At the PBEsol on HSE06 geometries level, a complex of an interstitial nickel atom and a substitutional selenium impurity in c-elemental silicon (charge +1, spin 1/2, about Cs symmetry, nucleus: Si with 3 Si at 2.33 to 2.35 Å and 1 Se at 2.46 Å, 4.14 Å from the atom with the most spin) (remark: probably depends on the cell's size; the isotropic part lacks core polarization) shows an isotropic ²⁹Si hyperfine parameter A_iso of -13.7 MHz and an anisotropic HF interaction constant b for ²⁹Si (defined by A∥ = a + 2b) of -9.25 MHz.